DFT results

1. rhombohedral Y$_2$CoCrO$_6$ [R$\bar{3}$]: PET-OMat-S (machine-learned potential) atomic volume 10.9 Å³/atom